formula & symmetry & case & functional & remark & result \\
\hline
calcium aluminum phosphide Ca$_{3}$Al$_{2}$P$_{4}$ & C2/c & - & r2SCAN meta-GGA & - & formation energy from the elements -1.19 eV atom⁻¹ \\
Mg$_{6}$B$_{14}$O$_{30}$S & R3 & - & r2SCAN meta-GGA & - & atomic volume 8.9 Å3/atom \\
Ag4Au2In3Ga3O12 & C2/m & - & HSE06 hybrid DFT & - & calculated smallest direct gap 2.30 eV; calculated SOC-corrected band gap 1.31 eV; D$_{calc}$ 8.12 g/cm3; energy above the convex hull of competing phases 49 meV atom⁻¹ \\
Pt-Co-Ga compound Pt$_{2}$CoGa & I4/mmm & - & OFR2 & - & formation energy from the elements -0.39 eV atom⁻¹ \\
bismuth vanadium oxide BiV$_{3}$O$_{9}$ & C2/m & - & r2SCAN meta-GGA & - & formation energy from the elements -2.27 eV atom⁻¹ \\
Mg$_{2}$Y$_{2}$Si$_{2}$Te(11$\bar{2}$0) surface & R3m & - & r2SCAN meta-GGA & on (11−20), with the saddle 0.26 eV below the gas & dissociative adsorption barrier of gas-phase NH$_{3}$ (r2SCAN) 0.00 eV \\
V-Re compound V$_{2}$Re & I4/mmm & (101)-oriented surface & r2SCAN meta-GGA & - & workfunction 3.85 eV \\
aluminum molybdenum oxide Al$_{4}$Mo$_{2}$O$_{9}$ & P$\bar{3}$c1 & - & r2SCAN meta-GGA & - & B$_{0}$ 240 GPa \\
YScMg6 & P-43m & interstitial H & r2SCAN meta-GGA & - & single-atom hydrogen binding energy in the host 1.15 eV; relaxation volume of one H interstitial 2.2 Å^3; change in total magnetic moment of the cell on adding one H atom 0.00 μ_B \\
Si$_{2}$Se$_{3}$S & P2$_{1}$ & - & r²SCAN+rVV10 & - & formation energy from the elements -0.56 eV atom⁻¹ \\
sodium silver fluoride NaAgF$_{4}$ & Cmc2$_{1}$ & - & HSE06+D3 & - & calculated band gap 3.92 eV \\
strontium iridium vanadium oxide Sr$_{2}$IrVO$_{6}$ & I4/m & (100)-oriented surface & r²SCAN+U & - & ionization potential 4.74 eV \\
Zn2(NH2)F3 & P21/m & - & r2SCAN meta-GGA & - & net magnetization 0.00 μ_B/atom \\
NbHf$_{2}$ScC$_{3}$N & R3m & - & r2SCAN meta-GGA & - & net magnetization 0.00 μ_B/atom \\
thallium indium aluminum sulfide Tl$_{4}$In$_{3}$AlS$_{8}$ & P4/nbm & - & r²SCAN+rVV10 & - & B$_{0}$ 36 GPa \\
SnCdAg$_{2}$Te$_{2}$Se$_{2}$ & Fmm2 & - & the study of doping limits (r²SCAN+rVV10, against HSE06's band edges) & - & CBM energy minus n-type Fermi-level pinning energy 0.01 eV; p-type pinning energy relative to the VBM 0.01 eV \\